Computed values

Within PBE, Li2TiMoO6 in P4/mmm is found to have a volume of 11.5 Å³/atom.